Calculated properties

Compound  Space group  System  Functional  Result
Mo3Fe  Cmmm  -  DFT-r2SCAN  optical dielectric constant (real part, 633 nm) -3.8; imaginary dielectric function ε_2(633 nm) 32
IrTe2Br  R3m  -  r2SCAN+rVV10  ΔE(VB1–VB2) 0.00 eV
Y6Sb5S  C2/m  -  r2SCAN+rVV10  mean Bader effective charge Q_B of Y 1.74 e; mean Bader effective charge Q_B of Sb -1.78 e; mean Bader effective charge Q_B of S -1.56 e
NiTaTi  Fmmm  -  DFT-r2SCAN  magnetisation μ_0M 0.036 T; electron spin polarisation at ε_F -10 %
ZnIrAc  P63/mmc  Mössbauer signal from 193Ir nuclei  DFT-r2SCAN  δ_IS (Ir, rel. to Ir metal) 1.53 mm/s
CsAgZnSe2  Cmme  -  r2SCAN+rVV10  electron effective mass along b 0.26 m₀; m_e*[001] 0.31 m₀; conduction-band effective mass along a 0.33 m₀
Au3O4  P21/c  -  DFT-r2SCAN  avg. Bader vol. (Au) 17.6 Å³; avg. Bader vol. (O) 11.3 Å³
AlPd2Sc2  Immm  -  DFT-r2SCAN  interband contribution to ε_2 at 3 eV 10; interband contribution to ε_2 at 5 eV 9.8
MnHgRbCl5  C2/c  -  r2SCAN+U+rVV10  electron m* at 11° relative to the c axis 0.54 m₀; electron effective mass along b 0.88 m₀; effective mass of conduction electrons along a direction inclined 11° to the reciprocal lattice vector a* 0.99 m₀
Ag2CrF7  C2/c  -  r2SCAN+U  magnetic moment at the Ag site -0.32 μB; magnetic moment at the Cr site 1.70 μB
AlIn2Y  P4/mmm  -  DFT-r2SCAN  avg. Bader vol. (Y) 16.6 Å³; avg. Bader vol. (In) 26.1 Å³; avg. Bader vol. (Al) 22.1 Å³
In5Ru2Zr4  P2/m  -  DFT-r2SCAN  electron occupation of the 4d subshell per zirconium atom 3.0; mean energy of the filled zirconium 4d states measured from the Fermi level -2.12 eV; electron occupation of the 4d subshell per ruthenium atom 7.3; mean energy of the filled ruthenium 4d states measured from the Fermi level -2.51 eV; electron occupation of the 5s subshell per indium atom 1.1; mean energy of the filled indium 5s states measured from the Fermi level -5.77 eV
uranium oxytribromide  C2/m  -  r2SCAN+rVV10  energy offset ΔE to the next same-spin valence band 0.56 eV
InTe5  Cm  -  r2SCAN+rVV10  interband contribution to ε_2 at 3 eV 5.9; interband contribution to ε_2 at 5 eV 3.2
Rb2GeAs2  Ibam  -  r2SCAN+rVV10  m_e*[001] 0.51 m₀; conduction-band effective mass along a 2.5 m₀; electron effective mass along b 9.2 m₀
ZnNi2Sc2  P4/mbm  -  DFT-r2SCAN  R at λ = 450 nm 55 %; R at λ = 550 nm 58 %; R at λ = 633 nm 63 %; R at λ = 650 nm 64 %
V5MoAl2  I4/mmm  -  DFT-r2SCAN  shear modulus μ 99.9 GPa; Young's modulus 246 GPa; Poisson's ratio σ 0.23; crystal density 5.88 g/cm3; inverse volume compressibility 153 GPa; universal anisotropy index (5G_V/G_R + K_V/K_R − 6) 0.15
ZnInAsSe  R3m  -  r2SCAN+rVV10  bulk modulus B_0 61 GPa
Rb2KAlAs2  Ibam  -  r2SCAN+rVV10  V/N 32 Å^3/atom
AuRbBr6  P-1  -  r2SCAN+rVV10  electron occupation of the 4p subshell per rubidium atom 6.0; Rb 4p-band center vs. VBM (occupied states) -9.32 eV; electron occupation of the 5d subshell per gold atom 9.2; Au 5d-band center vs. VBM (occupied states) -3.90 eV; electron occupation of the 4p subshell per bromine atom 5.3; Br 4p-band center vs. VBM (occupied states) -1.76 eV
Sr2BaPo3  P-3m1  -  r2SCAN + SOC  SOC-induced valence-band spin splitting 0.00 meV; coefficient α of the SOC-induced valence-band spin splitting 0.00 eV Å; CB spin splitting 0.00 meV; conduction-band spin-splitting coefficient α 0.00 eV Å
Sr2GeN2  P42/mbc  -  DFT-r2SCAN  interband contribution to ε_2 at 3 eV 4.5; interband contribution to ε_2 at 5 eV 5.1
Pt4La3P4  Immm  -  DFT-r2SCAN  free-carrier plasma frequency 2.69 eV; RMS Fermi velocity 4.07 ×10⁵ m/s; ρ_0λ product 29.0 ×10⁻¹⁶ Ω m²; minimum plasma energy ħω_p 1.66 eV; max. plasma freq. 3.13 eV; resistivity–mean free path product along the best axis 22.1 ×10⁻¹⁶ Ω m²
ytterbium dodecaboride  Fm-3m  -  DFT-r2SCAN  volume-specific absorption cross-section σ_abs/V of a small sphere in H₂O (400–700 nm) 13 μm²/μm³; volume-specific absorption cross-section σ_abs/V of a small sphere in H₂O (700–1350 nm) 8.8 μm²/μm³